Compound & Space group & System & Theory & Wavenumber of the lowest-lying optical phonon at the Brillouin zone centre (negative if imaginary) [cm⁻¹] \\
\hline
TiTaRu₂ & Fm3̄m & external pressure of 6 GPa & SevenNet-0 (machine-learned potential) & 84.94 \\